First-principles data

| crystal | symmetry | case | method | remark | result |
|---|---|---|---|---|---|
| gaseous WOCl4 | - | name: tetrachlorooxotungsten | binary-encounter-Bethe (BEB) theory on G0W0 levels//ωB97X-D3(BJ) | not checked against measurements | total electron-impact ionization cross section at 12 eV 0.107 Å²; total electron-impact ionization cross section at 15 eV 2.12 Å²; total electron-impact ionization cross section at 20 eV 6.79 Å²; total electron-impact ionization cross section at 30 eV 13.0 Å²; total electron-impact ionization cross section at 50 eV 18.0 Å²; total electron-impact ionization cross section at 70 eV 19.0 Å² |
| amorphous In-Zn-O with In:Zn = 1:2 | - | Zn atom (bonded to 4 O at 1.97 to 2.00 Å), pristine structure from quench run 5 | LAK on r2SCAN geometries | such values missed their lab check; a learned potential made the glass | QCC C_Q for Zn-67 17.0 MHz |
| F/Si(100)-(2×1) (1 ML, one F per dimer atom) | - | surface Si atom (bonded to F and 3 Si, and to N of the adsorbate; 1.2 Å below the adsorbate-free surface's top heavy atom) beside intact adsorbed Zr(NMe2)4, θ = 0.85 nm⁻² | r2SCAN+rVV10 | at best metastable, as a reacted form is lower | interatomic distance between bonded Si and F atoms 1.95 Å; shortest Si-Si bond distance 2.39 Å; largest bonded Si–Si distance 2.51 Å; d(Si–N_ads) 1.83 Å |
| amorphous In-Zn oxide (In:Zn = 1:3) | - | O atom (neighbours Zn at 1.96 Å (which has 4 O), Zn at 2.01 Å (4 O), Zn at 2.03 Å (4 O), In at 2.14 Å (5 O)), defect-free, quenched sample 7 | HSE06 ΔSCF on r2SCAN geometries | not checked against measurements; a learned potential made the glass | core-electron binding energy shift ΔCEBE of O 1s from the O mean in the defect-free film 0.51 eV |
| wurtzite AlN | P63mc | Ti on Al's site next to Zn on Al's site, in its lowest form at each charge | HSE | its two charges lie on unlike sites or axes; not checked against measurements | ε(0/-1) − E_VBM at ΔV/V = -1.5% (hydrostatic) 4.138 eV; ε(0/-1) − E_VBM at ΔV/V = +1.5% (hydrostatic) 4.042 eV; defect level E(0/-1) − E_v, (001) biaxial strain of -2% 4.424 eV; defect level E(0/-1) − E_v, (001) biaxial strain of +2% 3.741 eV; ε(0/-1) − E_VBM for the lowest-energy orientation under [100] uniaxial stress at -1% strain 4.150 eV; ε(0/-1) − E_VBM for the lowest-energy orientation under [100] uniaxial stress at +1% strain 4.023 eV |
| hexagonal La2O3(0001) hydroxylated to 10.0 OH groups/nm² | - | surface O atom (bonded to 3 La, and to In of the adsorbate; 0.8 Å below the adsorbate-free surface's top heavy atom) beside the adsorbed product of the step O-H* + InMe3 → O-InMe2* + CH4, θ = 0.83 nm⁻² | r2SCAN on r2SCAN+rVV10 geometries | one of several forms of this termination; the surface is metastable, as it has a lower form; the product may have lower forms | O Bader charge (ground state) -1.34 e |
| monoclinic HfO2 | - | Tc replacing Hf, charge -1, spin 1, about C1 symmetry, nucleus: Hf with 7 O at 2.04 to 2.24 Å, 3.15 Å from the atom with the most spin | r2SCAN on HSE06 geometries | - | integrated spin magnetization in the atom's Voronoi volume 0.002 electrons |
| Si2CN4 | Aea2 | substitutional erbium impurity at the carbon site | r2SCAN with HSE06 band edges | a charge may not be stable; the host's gap may be too narrow; this method missed its lab check; 4f levels left out | (2+/+) thermodynamic transition level above the valence band edge 1.68 eV; (2+/+) thermodynamic transition level below the conduction band edge 4.09 eV; (+/0) thermodynamic transition level above the valence band edge 1.72 eV; (+/0) thermodynamic transition level below the conduction band edge 4.05 eV |
| AlSc | Pm-3m | free-standing (110) slab, 2.39 nm thick,, 10-atomic-layer-thick film | PBEsol on rescaled r2SCAN geometries | this method missed its lab check on elements' work functions | Φ 3.67 eV |
| SiH3Cl(ads) → SiH3(ads) + Cl(ads) on C54 TiSi2(111) (Si termination, CH3CH(CH3)O precoverage 4.4 nm⁻²) | - | 1.36 nm² of surface per periodic cell | harmonic transition-state theory on rev-vdW-DF2 | this method missed its lab check on clean surfaces' barriers; the layer has a lower arrangement that the search missed; the saddle has no imaginary mode on a rigid slab; the surface itself rearranges; counts from the reactant's rearranged layer; the top may be too high, as its layer is in a higher form than the reactant's; the search may have missed a lower arrangement of the layer; further bonds break past the saddle | log10 of the reactive sticking coefficient at 300 °C, neglecting site blocking by the layer -10.2 |
| 2H-MoTe2 | P63/mmc | Cr on Mo's site | r2SCAN+rVV10 | this charge state isn't settled | nearest-neighbour Cr–Te distance, charge state 0 2.65 Å; distance of the Cr atom from the lattice site, charge 0 0.12 Å; nearest-neighbour Cr–Te distance, charge state -1 2.66 Å; distance of the Cr atom from the lattice site, charge -1 0.02 Å |
| antipolar orthorhombic (Pbca) ZrO2 with Sc on 6.25% of cation sites, compensating vacancies on 1.56% and uncompensated vacancies on 3.12% of O sites | - | cell and ions relaxed to zero stress, single Zr30Sc2O61 SQS cell | r²SCAN | not checked against measurements | energy difference from the polar Pca2_1 phase, E − E(Pca2_1) -6.3 meV per formula unit |
| bulk BaF2 crystal | Fm-3m | etch reaction BaF2(s) + TMEDA(g) → BaF2(TMEDA)(g) (TMEDA = tetramethylethylenediamine) | HSE06-D3(BJ)//r2SCAN+rVV10 | only r2SCAN+rVV10 has a lab check's verdict | ΔE_rxn per atom removed (overall reaction) 2.83 eV |
| a single Ag adatom at an A step (with a square microfacet) of Ni(111) | - | - | RPBE | - | d_NN(Ni) at the step foot 2.67 Å; Bader charge at the step's foot 0.01 e; Hirshfeld spin moment, absolute value, at the step's foot 0.03 Bohr magnetons |
| α-niobium dioxide | I41/a | Cu_{i} center | HSE | this charge state isn't settled | nearest-neighbour Cu–O distance, charge state +3 1.96 Å; nearest-neighbour Cu–O distance, charge state +2 1.94 Å; nearest-neighbour Cu–O distance, charge state -1 1.96 Å |
| HfSi2 (hafnium disilicide) | Cmcm | brittle cleavage parallel to the (110) crystallographic plane, C49 structure, axes c < a < b | r²SCAN | this method missed its lab check; r2SCAN probably overstates the clean faces' magnetism; may depend on the slab's thickness; the slab may have begun to change phase, so it may depend on the thickness; leaves out plastic flow and lattice trapping | minimum Griffith mode-I fracture toughness over crack-front directions 0.94 MPa m^0.5; ideally brittle (Griffith) mode I toughness, maximised over crack front orientation 0.99 MPa m^0.5 |
| reaction Al(CH3CH(CH2)CH3)(N(CH3)2)* → Al(CH3CH(CH2)CH3)* + N(CH3)2* on Al-terminated D023-ZrAl3(110) | - | - | optB88-vdW//rev-vdW-DF2 | the same calculation in rev-vdW-DF2 missed its lab check | intrinsic activation energy of the surface step, from the adsorbed reactant 0.74 eV |
| ordered AlSb0.75As0.25 | P-43m | Gd_{Al} center, ordered compound, μ_i set to the pure elements | rev-vdW-DF2 with HSE06 band edges | the guest's 4f shell is frozen; not checked against measurements | E_form (E_F at midgap) 0.14 eV; preferred defect charge q with the electron chemical potential at mid-gap 0.00 e |
| ZrSiO4 | I41/amd | La on Zr's site, charge 0, spin 1/2, about C1 symmetry, nucleus: Si with 4 O at 1.61 to 1.66 Å, 2.86 Å from the atom with the most spin | HSE | the defect's images may have set the spin's place | integrated spin magnetization in the atom's Voronoi volume -0.004 electrons; site-projected net spin of s character (PAW sphere) -0.002 electrons; p-orbital spin population in the atom's PAW sphere -0.003 electrons |
| MoSi2 (molybdenum disilicide) | I4/mmm | P diffusing interstitially, kick-out of Si by P, highest saddle for diffusion along [001], P coordinated by 2 Si and 4 Mo, host Si atoms displaced from their lattice sites | r²SCAN | - | closest P-Si contact 2.10 Å; closest P-Mo contact 2.27 Å; P–vacancy distance (vacancy on the nearest ideal Si site) 1.32 Å; jump length λ of the phosphorus atom 2.91 Å |
| adsorbed Rh(cyclo[C(CH2)CHCHCHCH])(1,3-chd) on the Rh(100) slab | - | chd: 1,3-cyclohexadiene | rev-vdW-DF2 | this method missed its lab check; an adsorbate's ring lies on the surface, and has nearly left its metal; some starts fell apart, so it may be short-lived | formation energy w.r.t. Rh(s) + CH4(g) + H2(g) 8.72 eV |
| tin-doped γ-InSe, R3m, with Sn substituting for 2% of the In atoms (3.4×10²⁰ /cm³) | - | bulk layered crystal, periodic array of neutral dopants, site beside 3 Se and 1 In (in its layer's upper half, along z), at the undoped r2SCAN+rVV10 lattice, site symmetry m, no spin-orbit coupling | r2SCAN on r2SCAN+rVV10 geometries | not checked against measurements; another form is close in energy, and other methods may prefer it; its carriers are neither clearly free nor bound | supercell magnetic moment per dopant atom 0.99 Bohr magnetons; μ(Sn) 0.11 Bohr magnetons; magnetic moment on the atoms neighboring Sn 0.34 Bohr magnetons |
| glassy WO3 | - | reaction W-O + HF → W-F + H-O of one molecule with one W-O bond, one representative site, d(W–O) = 1.94 Å, ∠W–O–W = 121°, attacked W bound to 6 O, leaving O to 2 W | r2SCAN+rVV10 | a learned potential made the glass; its cells are open ones, with large voids | ZPE correction to the energy of the reactant complex (relative to the isolated molecule and pristine glass) 0.07 eV |
| aqueous [Ga(C6H6NO6)(H2O)2] | - | octahedral, singlet, ligand bound by 1 amine N and 3 carboxyl O; ligand, in any protonation state: nitrilotriacetate | B3LYP-D4/C-PCM with 12 explicit outer waters | - | average Ga–O(carboxyl) bond length 1.977 Å; average Ga–N(amine) bond length 2.142 Å; ⟨r(Ga–OH2)⟩ 1.976 Å; n_HB donated to outer-shell waters 4; total number of HBs accepted from the outer solvating waters 7 |
| rhombohedral lanthanum aluminate | - | (F_{O} + V_{La}) complex, charge -2, atom: F with 2 Al at 1.98 Å and 3 La at 2.70 to 2.93 Å, part of the defect | r²SCAN | - | net Bader charge on F in the ground state -0.90 e |
| amorphous Ga-Zn-O with Ga:Zn = 2:1 | - | O atom (bonded to 3 Ga; 3.83 Å from the defect) at interstitial H (charge -1; as H on metal; nearest metals Zn at 1.6 Å, Zn at 1.7 Å, Zn at 2.8 Å, Ga at 3.0 Å and Zn at 3.1 Å) | r²SCAN | such values missed their lab check; a learned potential made the glass; usually not the lowest form at this charge | nuclear quadrupole coupling constant C_Q of ¹⁷O 5.75 MHz; electric field gradient asymmetry parameter 0.17 |
| InGaZnO4 | P2/m | Li on Zn's site next to Mg on Zn's site, Ga and Zn ordered in rows, charge 0, spin 1/2, about C1 symmetry, nucleus: Mg with 5 O at 1.97 to 2.17 Å, part of the defect, 4.1 Å from the atom with the most spin | HSE | the isotropic part lacks core polarization | isotropic HFCC of magnesium-25 0.14 MHz; ²⁵Mg axial hyperfine parameter b (A∥ = a + 2b) -0.07 MHz |
| Ge-Ge scission by OH⁻(aq) (Ge model cluster: Ge(GeH3)(OH)2-GeH3) | - | 4 added explicit waters, c(etchant) = 1 mol/L, along the associative path | ωB97M-V/SMD//B3LYP-D4 | this method missed its lab check | relative electronic energy of the product complex (separated reactants set to zero) -66.2 kJ mol⁻¹ |
| transition state of chlorine in-diffusion at the (100) surface of copper | - | 1.7 chlorine atoms per square nanometre, between its most stable site on the surface and its most stable site 2.15 to 4.3 Å down | rev-vdW-DF2 | the saddle leads to a state with a displaced host atom | maximum relaxation distance of any host atom 0.65 Å; deformation energy E_def of the host lattice 2.80 eV |
| the gas-phase dissociation ZrCl3(hfac) → ZrCl3 + hfac | - | hfac: hexafluoroacetylacetonato | r2SCAN-D4//ωB97X-D3(BJ) | not checked against measurements | bond dissociation energy (BDE) at 0 K 5.06 eV |
| the gas-phase dissociation Cr(C2H4)(CO)5⁻ (in loosely held pieces) → Cr(CO)5⁻ + C2H4 | - | - | ωB97M-V//ωB97X-D3(BJ) | not checked against measurements | reaction energy for dissociation at 0 K 0.09 eV |
| glassy La2Si2O7 | - | one Ar atom, most favorable site in one cell, center to nearest glass atom 1.57 Å before insertion, shortest contact after insertion 3.03 Å for Ar–O | r2SCAN+rVV10 | not checked against measurements; a learned potential made the glass; bonds of the glass change | solution energy E_sol (gas-phase reference, negative = bound) 0.55 eV; zero-point correction to the dissolution energy 0.02 eV |